1. HgO2Zn (R-3m), (10-10) in-plane biaxial strain of -2.4%: DFT (r2SCAN) (remark: doubtful: a label or description may not fit the structure that was computed) direction-averaged hole mass mh (harmonic mean) 1.117 m0, energy difference ΔE with respect to the unstrained lattice 8.928 meV per atom, ⟨σ∥⟩ (tension positive) -4.642 GPa
2. BiCsS2 (R3m): DFT (r2SCAN) direction-averaged hole mass mh (harmonic mean) 1.635 m0, GH 21.20 GPa, E_VRH 54.07 GPa, elastic tensor component C11 66.71 GPa, elastic tensor component C12 25.65 GPa
3. alpha-nitrogen (N), at 2 GPa: DFT (LDA) (remark: doubtful) direction-averaged hole mass mh (harmonic mean) 6.022 m0
4. α-cristobalite GeO2, uniaxial strain ε = -2.4% along [110]: DFT (LDA) direction-averaged hole mass mh (harmonic mean) 2.254 m0, energy difference ΔE with respect to the unstrained lattice 0.848 meV per atom, uniaxial normal stress (compression negative) -0.758 GPa
5. CoNbSi (F-43m): DFT (LDA) direction-averaged hole mass mh (harmonic mean) 0.523 m0
6. AgAsBaSr (F-43m): HLE17 direction-averaged hole mass mh (harmonic mean) 0.296 m0, median photon energy of the optical transitions 1.415 eV
7. BeHgS2 (R3m): PBEsol+D3(BJ) direction-averaged hole mass mh (harmonic mean) 0.343 m0
8. Cu2NbVO6 (R3), -4.5% uniaxial strain along [0001]: mBJ (remark: doubtful) direction-averaged hole mass mh (harmonic mean) 3.898 m0
9. CdO6SrTaY (F-43m): PBEsol+SOC direction-averaged hole mass mh (harmonic mean) 0.600 m0
10. Cl4H2Si2 (P21/c), uniaxial strain ε = +0.5% along [001]: r2SCAN+rVV10 (remark: doubtful) direction-averaged hole mass mh (harmonic mean) 6.365 m0
11. post-perovskite MgGeO3 (Cmcm): DFT (r2SCAN) direction-averaged hole mass mh (harmonic mean) 1.664 m0
12. brownmillerite Ba2In2O5, uniaxial strain ε = +2% along [010]: DFT (r2SCAN) (remark: doubtful) direction-averaged hole mass mh (harmonic mean) 0.761 m0